Calculations on tetragonal Ni2Fe3 (space group P4/mmm, No. 123) with r2SCAN meta-GGA yield a 3d orbital population per Fe atom (occupied states) of 6.7, an EF-referenced center of mass of the occupied Fe 3d partial DOS of -2.86 eV, a 3d orbital population per Ni atom (occupied states) of 8.8 and an EF-referenced center of mass of the occupied Ni 3d partial DOS of -2.33 eV.
Calculations on orthorhombic In3AgSc2 (space group Pmm2, No. 25) with r2SCAN meta-GGA yield a C_abs/V of a small sphere in water (400–700 nm) of 14 μm²/μm³ and a C_abs/V of a small sphere in water (700–1350 nm) of 5.2 μm²/μm³.
With r2SCAN meta-GGA, we obtain for tetragonal Ga12AgY3 (space group P4/mmm, No. 123) a DOS at EF of 0.31 per eV per atom.
With r2SCAN meta-GGA, we obtain for monoclinic SrRb2As2O7 (space group C2/c, No. 15) an energy offset between the first and second valence bands of 0.00 eV.
With r2SCAN+U+rVV10, we obtain for triclinic MoCu2KCl8 (space group P-1, No. 2) a magnitude of the Cu quadrupole coupling constant of 42.2 MHz, a position of the highest-frequency peak in the copper NQR spectrum of 21.3 MHz, an EFG tensor eigenvalue Vzz for Mo of 9.51 ×10²¹ V/m², a Mo-site field-gradient asymmetry parameter of 0.98, a magnitude of the Mo quadrupole coupling constant of 5.06 MHz and a position of the highest-frequency peak in the molybdenum NQR spectrum of 1.34 MHz.
With r2SCAN meta-GGA, we obtain for orthorhombic scandium oxyfluoride (space group Pnma, No. 62) an electron effective mass m* of 2.80 m_0.
With r2SCAN meta-GGA, we obtain for Zr3MnPd12 (space group P4/mmm) a bulk modulus K of 177 GPa.
With r2SCAN meta-GGA, we obtain for NbCo4Zn (space group F-43m) a Nb local moment of -0.53 μ_B, a Co local moment of 1.63 μ_B and a Zn local moment of -0.03 μ_B.
Calculations on tetragonal AgMgSc2 (space group P4/mmm, No. 123) with r2SCAN meta-GGA yield a R(450 nm) of 50 %, a R(550 nm) of 51 %, a R(633 nm) of 52 % and a R(650 nm) of 53 %.
Calculations on rhombohedral SnIn3Ag3S8 (space group R-3m, No. 166) with r2SCAN meta-GGA yield a K/μ of 3.00, a compressional wave velocity of 4.16 km/s, a transverse acoustic velocity of 2.00 km/s, an average sound speed v_avg of 2.25 km/s, a Debye temperature θD of 242 K and a minimum lattice contribution to the thermal conductivity of 0.59 W/(m K).
With HSE06 hybrid DFT, we obtain for olivine-type CoCaGeO4 a max abs(m) in Co atomic spheres of 2.65 μ_B.
With r2SCAN+rVV10, we obtain for rhombohedral Hf5P2Te4 (space group R-3m, No. 166) a DOS at EF of 0.24 per eV per atom.
Calculations on CuZrNS (space group R-3m) with r2SCAN+SOC yield a hole-band spin splitting of 0.00 meV, a spin-splitting parameter α of the valence band of 0.00 eV Å, a spin splitting of the conduction band of 0.00 meV and a conduction-band spin-splitting coefficient α of 0.00 eV Å.
Calculations on cubic RuCrVGe (space group F-43m, No. 216) with r2SCAN meta-GGA yield a net magnetization of 0.2 μB per atom.
Calculations on monoclinic ScCu2Te3 (space group C2/m, No. 12) with r2SCAN+rVV10 (remark: metallic, and in good metals electrons carry most of the heat) yield a K/μ of 2.14, a compressional wave velocity of 3.39 km/s, a transverse acoustic velocity of 1.82 km/s, an average sound speed v_avg of 2.03 km/s, a Debye temperature θD of 208 K and a minimum lattice contribution to the thermal conductivity of 0.46 W/(m K).
With r2SCAN+rVV10, we obtain for monoclinic Ag2TmErS4 (space group P2/m, No. 10) a shortest Tm–S distance of 2.70 Å, a shortest Er–S distance of 2.71 Å and a shortest Ag–S distance of 2.78 Å.
Calculations on tetragonal Cu2GeSiAs4 (space group I-4, No. 82) with r2SCAN meta-GGA yield a mean atoms-in-molecules (AIM) basin volume for Cu of 15.4 Å³, a mean atoms-in-molecules (AIM) basin volume for Ge of 19.4 Å³, a mean atoms-in-molecules (AIM) basin volume for Si of 14.6 Å³ and a mean atoms-in-molecules (AIM) basin volume for As of 25.4 Å³.
With r2SCAN meta-GGA, we obtain for Fe15Rh (space group Pm-3m) a real part of the dielectric constant at a wavelength of 633 nm of -0.76 and an imaginary part of the dielectric constant at a wavelength of 633 nm of 20.
With r2SCAN meta-GGA, we obtain for rhombohedral Sc8PTe4S3 (space group R-3m, No. 166) a DOS at EF of 0.36 per eV per atom.
Calculations on hexagonal lithium barium orthosilicate (space group P6_3cm, No. 185) with r2SCAN meta-GGA yield a band gap pressure coefficient of 66.0 meV/GPa, a theoretical hydrostatic deformation potential of the gap (dE_g/dlnV) of -5.39 eV, a theoretical logarithmic volume derivative of the minimum direct bandgap of -5.39 eV and a K of 81.6 GPa.
Calculations on cubic MnNaRb2Br6 (space group Fm-3m, No. 225) with r2SCAN+U+rVV10 yield a real part of the dielectric constant at a wavelength of 633 nm of 2.4 and an imaginary part of the dielectric constant at a wavelength of 633 nm of 0.16.
Calculations on cubic AuTlFr2Cl6 (space group Fm-3m, No. 225) with r2SCAN+rVV10 yield a mean atoms-in-molecules (AIM) basin volume for Fr of 40.8 Å³, a mean atoms-in-molecules (AIM) basin volume for Tl of 20.1 Å³, a mean atoms-in-molecules (AIM) basin volume for Au of 19.0 Å³ and a mean atoms-in-molecules (AIM) basin volume for Cl of 29.2 Å³.
With r2SCAN meta-GGA, we obtain for hexagonal PbZnBa (space group P6_3/mmc, No. 194) a Ba 5d projected DOS at the Fermi level (states/eV per Ba atom) of 0.23, a Zn 3d projected DOS at the Fermi level (states/eV per Zn atom) of 0.002, a Pb 6s projected DOS at the Fermi level (states/eV per Pb atom) of 0.005 and a Pb 6p projected DOS at the Fermi level (states/eV per Pb atom) of 0.086.
With r2SCAN+rVV10 shifted to the HSE06 gap, we obtain for triclinic C17H10AgF5N4O2 (space group P-1, No. 2) a refractive index (589 nm, 37° from c) of 1.57, a n(589 nm) at 39° from the b axis of 1.97 and a n(589 nm) at 36° from the a axis of 2.08.
With r2SCAN meta-GGA, we obtain for cubic InRh6Y12 (space group Im-3, No. 204) a closest Rh–Rh contact distance of 2.50 Å, a shortest Y–Rh distance of 2.67 Å and a shortest Y–In distance of 3.53 Å.
Calculations on orthorhombic In2ZnY2 (space group Amm2, No. 38) with r2SCAN meta-GGA yield an Y 4d projected DOS at the Fermi level (states/eV per Y atom) of 1.03, a Zn 3d projected DOS at the Fermi level (states/eV per Zn atom) of 0.014, an In 5s projected DOS at the Fermi level (states/eV per In atom) of 0.017 and an In 5p projected DOS at the Fermi level (states/eV per In atom) of 0.33.
Calculations on monoclinic PtY4TeS2 (space group P2/m, No. 10) with r2SCAN meta-GGA yield a worst-axis ρ0λ of 30.1 ×10⁻¹⁶ Ω m².
With r2SCAN meta-GGA, we obtain for tetragonal Cr2SrAs2 (space group I4/mmm, No. 139) a worst-axis ρ0λ of 52.1 ×10⁻¹⁶ Ω m².
Calculations on Cs3Bi2Br9 (space group P-3m1) with r2SCAN+rVV10 yield a 5p orbital population per Cs atom (occupied states) of 6.0, a centroid of the occupied Cs 5p PDOS (E_VBM = 0) of -7.13 eV, a 6s orbital population per Bi atom (occupied states) of 2.0, a centroid of the occupied Bi 6s PDOS (E_VBM = 0) of -9.50 eV, a 6p orbital population per Bi atom (occupied states) of 2.1 and a 4p orbital population per Br atom (occupied states) of 5.5.
With r2SCAN+rVV10, we obtain for TlCeZnTe3 (space group Cmcm) an electron effective mass me* along the a direction of 7.1 m_0, an electron effective mass along [001] of 19 m_0 and an electron mass parallel to the b-axis of 23 m_0.
Calculations on triclinic Ni7CoSi8 (space group P-1, No. 2) with r2SCAN meta-GGA yield a V/N of 12 Å³/atom.
With r2SCAN meta-GGA, we obtain for rhombohedral TcSrF6 (space group R-3m, No. 166) a heat of formation of -3.2 eV atom⁻¹.